Computed values

ordered In0.5Ga0.5S (R3m), under uniaxial strain of -0.5% in the [0001] direction
functional: DFT (LDA)
calculated band gap: 0.87 eV

Y3LuAl4 (Im-3m)
functional: r²SCAN-L
calculated band gap: 0.00 eV

K2Li4BiAs (Pmm2)
functional: DFT-PBEsol
calculated band gap: 0.32 eV

AlIn2La3 (P-3m1)
functional: DFT (r2SCAN)
calculated band gap: 0.00 eV

SbNO (Cc)
functional: hybrid DFT (HSE06)
calculated band gap: 2.75 eV

InMgBr2Cl (P4/mmm), under uniaxial strain of +2% in the [110] direction
functional: revM11
remark: doubtful: the run may have ended in a false, metastable or unconverged electronic or spin state
calculated band gap: 8.16 eV

B3As2Sb (Imm2), under uniaxial strain of +1.5% in the [010] direction
functional: DD-r²SCANH
calculated band gap: 1.32 eV

InFrO2 (I-42d), under uniaxial strain of -1% in the [100] direction
functional: DD-r²SCANH
calculated band gap: 4.32 eV

ordered K2PtSTe0.5Se0.5 (Cm)
functional: hybrid DFT (HSE06)
calculated band gap: 2.04 eV

dicobalt nitride (Pnnm), +5.4% shear, axes [010] and [100]
functional: DFT (LDA)
calculated band gap: 0.00 eV

ordered Ba0.5Sr0.5CuCrAs2 (C222)
functional: DFT (r2SCAN)
calculated band gap: 0.00 eV

PtAu3 (P4/mmm), on the lattice of NiAu3
functional: hybrid DFT (HSE06)
calculated band gap: 0.00 eV